DFT results

crystal & space group & method & volume [Å³ per atom] \\
\hline
C$_{16}$H$_{16}$O$_{5}$S & P-1 & r²SCAN+rVV10 & 9.3 \\
C7H19Cl2CuN3 & P-1 & r²SCAN+rVV10 & 8.6 \\
Sc5Mg2Ni2Au & P4/mbm & r2SCAN & 20.1 \\
RbPb$_{2}$InCl$_{8}$ & P2/m & r²SCAN+rVV10 & 30.7 \\